Calculations on Sr2Cu2ZnAl (Ibam) with r2SCAN yield a plasma frequency of 4.26 eV, a rms Fermi velocity of 5.06 ×10⁵ m/s, a resistivity times mean free path of 15.1 ×10⁻¹⁶ Ω m², a lowest plasma frequency of 2.72 eV, a highest plasma frequency of 4.90 eV and a resistivity times mean free path along best axis of 11.7 ×10⁻¹⁶ Ω m². Calculations on Hf3Cu4Si6 (I4/mmm) with r2SCAN yield a plasma frequency of 3.76 eV, a rms Fermi velocity of 6.27 ×10⁵ m/s, a resistivity times mean free path of 22.8 ×10⁻¹⁶ Ω m², a lowest plasma frequency of 2.45 eV, a highest plasma frequency of 4.26 eV and a resistivity times mean free path along best axis of 18.3 ×10⁻¹⁶ Ω m². With r2SCAN, we obtain for CrPt6Sn (No. 123) a plasma frequency of 4.03 eV, a rms Fermi velocity of 2.94 ×10⁵ m/s, a resistivity times mean free path of 10.6 ×10⁻¹⁶ Ω m², a lowest plasma frequency of 3.92 eV, a highest plasma frequency of 4.08 eV and a resistivity times mean free path along best axis of 10.2 ×10⁻¹⁶ Ω m². Calculations on MgHf3P4 (No. 13) with r2SCAN yield a plasma frequency of 4.19 eV, a rms Fermi velocity of 6.01 ×10⁵ m/s, a resistivity times mean free path of 18.1 ×10⁻¹⁶ Ω m², a lowest plasma frequency of 3.66 eV, a highest plasma frequency of 4.55 eV and a resistivity times mean free path along best axis of 14.5 ×10⁻¹⁶ Ω m². With r2SCAN, we obtain for Ti7WN8 (Fm-3m) a plasma frequency of 5.97 eV, a rms Fermi velocity of 5.42 ×10⁵ m/s and a resistivity times mean free path of 7.94 ×10⁻¹⁶ Ω m². Calculations on Pd4PtZn5 (No. 123) with r2SCAN yield a plasma frequency of 7.13 eV, a rms Fermi velocity of 11.6 ×10⁵ m/s, a resistivity times mean free path of 11.8 ×10⁻¹⁶ Ω m², a lowest plasma frequency of 6.49 eV, a highest plasma frequency of 8.26 eV and a resistivity times mean free path along best axis of 9.21 ×10⁻¹⁶ Ω m². With r2SCAN, we obtain for Y3AgZn8 (No. 160) a plasma frequency of 3.30 eV, a rms Fermi velocity of 4.08 ×10⁵ m/s, a resistivity times mean free path of 19.7 ×10⁻¹⁶ Ω m², a lowest plasma frequency of 2.95 eV, a highest plasma frequency of 3.46 eV and a resistivity times mean free path along best axis of 17.7 ×10⁻¹⁶ Ω m². With r2SCAN, we obtain for Ti2MnCu (No. 123) a plasma frequency of 5.22 eV, a rms Fermi velocity of 3.59 ×10⁵ m/s, a resistivity times mean free path of 7.46 ×10⁻¹⁶ Ω m², a lowest plasma frequency of 5.03 eV, a highest plasma frequency of 5.57 eV and a resistivity times mean free path along best axis of 6.26 ×10⁻¹⁶ Ω m². With r2SCAN, we obtain for Tm3Ni7B2 (No. 194) a plasma frequency of 2.77 eV, a rms Fermi velocity of 2.78 ×10⁵ m/s, a resistivity times mean free path of 19.5 ×10⁻¹⁶ Ω m², a lowest plasma frequency of 2.36 eV, a highest plasma frequency of 3.45 eV and a resistivity times mean free path along best axis of 14.4 ×10⁻¹⁶ Ω m². Calculations on V2Rh (No. 12) with r2SCAN yield a plasma frequency of 2.91 eV, a rms Fermi velocity of 2.30 ×10⁵ m/s, a resistivity times mean free path of 15.5 ×10⁻¹⁶ Ω m², a lowest plasma frequency of 2.14 eV, a highest plasma frequency of 3.41 eV and a resistivity times mean free path along best axis of 11.3 ×10⁻¹⁶ Ω m². Calculations on LiPd2AgH2 (No. 65) with r2SCAN yield a plasma frequency of 5.77 eV, a rms Fermi velocity of 9.73 ×10⁵ m/s, a resistivity times mean free path of 14.8 ×10⁻¹⁶ Ω m², a lowest plasma frequency of 5.26 eV, a highest plasma frequency of 6.18 eV and a resistivity times mean free path along best axis of 13.0 ×10⁻¹⁶ Ω m². With r2SCAN, we obtain for Mg3Ir2Al (No. 227) a plasma frequency of 3.20 eV, a rms Fermi velocity of 4.85 ×10⁵ m/s and a resistivity times mean free path of 24.6 ×10⁻¹⁶ Ω m². Calculations on CaIn2Sb2 (P63/mmc) with r2SCAN+rVV10 yield a plasma frequency of 0.84 eV, a rms Fermi velocity of 5.07 ×10⁵ m/s, a resistivity times mean free path of 364 ×10⁻¹⁶ Ω m², a lowest plasma frequency of 0.68 eV, a highest plasma frequency of 1.09 eV and a resistivity times mean free path along best axis of 246 ×10⁻¹⁶ Ω m². Calculations on CaRu2Sb3 (No. 63) with r2SCAN yield a plasma frequency of 2.99 eV, a rms Fermi velocity of 3.85 ×10⁵ m/s, a resistivity times mean free path of 24.4 ×10⁻¹⁶ Ω m², a lowest plasma frequency of 1.90 eV, a highest plasma frequency of 3.63 eV and a resistivity times mean free path along best axis of 18.1 ×10⁻¹⁶ Ω m². With r2SCAN, we obtain for Ti6MnRu5 (No. 71) a plasma frequency of 4.27 eV, a rms Fermi velocity of 6.53 ×10⁵ m/s, a resistivity times mean free path of 18.9 ×10⁻¹⁶ Ω m², a lowest plasma frequency of 4.18 eV, a highest plasma frequency of 4.35 eV and a resistivity times mean free path along best axis of 18.2 ×10⁻¹⁶ Ω m². With r2SCAN, we obtain for Mg5Ni4Cu (P4/mmm) a plasma frequency of 4.98 eV, a rms Fermi velocity of 6.05 ×10⁵ m/s, a resistivity times mean free path of 12.8 ×10⁻¹⁶ Ω m², a lowest plasma frequency of 4.61 eV, a highest plasma frequency of 5.16 eV and a resistivity times mean free path along best axis of 11.5 ×10⁻¹⁶ Ω m². With r2SCAN, we obtain for Zr5FeSb2 (No. 140) a plasma frequency of 2.61 eV, a rms Fermi velocity of 2.65 ×10⁵ m/s, a resistivity times mean free path of 21.6 ×10⁻¹⁶ Ω m², a lowest plasma frequency of 1.90 eV, a highest plasma frequency of 3.64 eV and a resistivity times mean free path along best axis of 12.3 ×10⁻¹⁶ Ω m². Calculations on Ca3Ag2Zn (P4/mmm) with r2SCAN yield a plasma frequency of 5.96 eV, a rms Fermi velocity of 6.46 ×10⁵ m/s, a resistivity times mean free path of 10.4 ×10⁻¹⁶ Ω m², a lowest plasma frequency of 5.85 eV, a highest plasma frequency of 6.19 eV and a resistivity times mean free path along best axis of 10.1 ×10⁻¹⁶ Ω m². With r2SCAN, we obtain for ScPt6Ga (No. 123) a plasma frequency of 4.45 eV, a rms Fermi velocity of 4.14 ×10⁵ m/s, a resistivity times mean free path of 11.2 ×10⁻¹⁶ Ω m², a lowest plasma frequency of 4.34 eV, a highest plasma frequency of 4.50 eV and a resistivity times mean free path along best axis of 11.0 ×10⁻¹⁶ Ω m². Calculations on LaMg2Pt (No. 63) with r2SCAN yield a plasma frequency of 3.24 eV, a rms Fermi velocity of 4.17 ×10⁵ m/s, a resistivity times mean free path of 21.5 ×10⁻¹⁶ Ω m², a lowest plasma frequency of 2.14 eV, a highest plasma frequency of 4.24 eV and a resistivity times mean free path along best axis of 13.8 ×10⁻¹⁶ Ω m². Calculations on NdMo6Se8 (No. 148) with r2SCAN yield a plasma frequency of 1.19 eV, a rms Fermi velocity of 1.40 ×10⁵ m/s, a resistivity times mean free path of 52.3 ×10⁻¹⁶ Ω m², a lowest plasma frequency of 0.86 eV, a highest plasma frequency of 1.67 eV and a resistivity times mean free path along best axis of 27.3 ×10⁻¹⁶ Ω m². Calculations on ZnGa8 (No. 139) with r2SCAN yield a plasma frequency of 11.28 eV, a rms Fermi velocity of 15.1 ×10⁵ m/s, a resistivity times mean free path of 6.16 ×10⁻¹⁶ Ω m², a lowest plasma frequency of 10.46 eV, a highest plasma frequency of 12.76 eV and a resistivity times mean free path along best axis of 4.90 ×10⁻¹⁶ Ω m². With r2SCAN+rVV10, we obtain for Cs3In2H4 (No. 15) a plasma frequency of 1.71 eV, a rms Fermi velocity of 4.37 ×10⁵ m/s, a resistivity times mean free path of 74.9 ×10⁻¹⁶ Ω m², a lowest plasma frequency of 0.23 eV, a highest plasma frequency of 2.56 eV and a resistivity times mean free path along best axis of 33.5 ×10⁻¹⁶ Ω m². Calculations on CoRhSb2 (No. 164) with r2SCAN yield a plasma frequency of 4.68 eV, a rms Fermi velocity of 5.65 ×10⁵ m/s, a resistivity times mean free path of 13.3 ×10⁻¹⁶ Ω m², a lowest plasma frequency of 4.07 eV, a highest plasma frequency of 4.96 eV and a resistivity times mean free path along best axis of 11.8 ×10⁻¹⁶ Ω m². With r2SCAN, we obtain for YAuGa5 (No. 123) a plasma frequency of 5.92 eV, a rms Fermi velocity of 8.92 ×10⁵ m/s, a resistivity times mean free path of 13.3 ×10⁻¹⁶ Ω m², a lowest plasma frequency of 4.57 eV, a highest plasma frequency of 6.49 eV and a resistivity times mean free path along best axis of 11.3 ×10⁻¹⁶ Ω m². With r2SCAN, we obtain for Y5Cr2C7 (Cmmm) a plasma frequency of 2.34 eV, a rms Fermi velocity of 3.18 ×10⁵ m/s, a resistivity times mean free path of 31.6 ×10⁻¹⁶ Ω m², a lowest plasma frequency of 0.51 eV, a highest plasma frequency of 3.16 eV and a resistivity times mean free path along best axis of 18.5 ×10⁻¹⁶ Ω m². With r2SCAN, we obtain for parkerite-type Rh3Bi2S2 a plasma frequency of 2.48 eV, a rms Fermi velocity of 3.95 ×10⁵ m/s, a resistivity times mean free path of 34.4 ×10⁻¹⁶ Ω m², a lowest plasma frequency of 1.83 eV, a highest plasma frequency of 2.96 eV and a resistivity times mean free path along best axis of 24.7 ×10⁻¹⁶ Ω m². With r2SCAN, we obtain for Sr3ZnGa2 (No. 65) a plasma frequency of 4.83 eV, a rms Fermi velocity of 6.63 ×10⁵ m/s, a resistivity times mean free path of 14.8 ×10⁻¹⁶ Ω m², a lowest plasma frequency of 4.70 eV, a highest plasma frequency of 5.05 eV and a resistivity times mean free path along best axis of 13.6 ×10⁻¹⁶ Ω m². With r2SCAN+rVV10, we obtain for CuAuTe (No. 12) a plasma frequency of 3.04 eV, a rms Fermi velocity of 6.57 ×10⁵ m/s, a resistivity times mean free path of 36.1 ×10⁻¹⁶ Ω m², a lowest plasma frequency of 2.03 eV, a highest plasma frequency of 4.11 eV and a resistivity times mean free path along best axis of 21.1 ×10⁻¹⁶ Ω m². Calculations on HfCu6Zn5 (No. 65) with r2SCAN yield a plasma frequency of 4.85 eV, a rms Fermi velocity of 7.02 ×10⁵ m/s, a resistivity times mean free path of 15.8 ×10⁻¹⁶ Ω m², a lowest plasma frequency of 3.70 eV, a highest plasma frequency of 5.76 eV and a resistivity times mean free path along best axis of 10.8 ×10⁻¹⁶ Ω m². Calculations on SrRh2Ga3 (No. 191) with r2SCAN yield a plasma frequency of 4.45 eV, a rms Fermi velocity of 5.23 ×10⁵ m/s, a resistivity times mean free path of 14.2 ×10⁻¹⁶ Ω m², a lowest plasma frequency of 3.61 eV, a highest plasma frequency of 5.78 eV and a resistivity times mean free path along best axis of 9.01 ×10⁻¹⁶ Ω m². With r2SCAN, we obtain for YPt5Si2 (No. 71) a plasma frequency of 3.56 eV, a rms Fermi velocity of 4.59 ×10⁵ m/s, a resistivity times mean free path of 19.8 ×10⁻¹⁶ Ω m², a lowest plasma frequency of 3.10 eV, a highest plasma frequency of 3.90 eV and a resistivity times mean free path along best axis of 14.7 ×10⁻¹⁶ Ω m².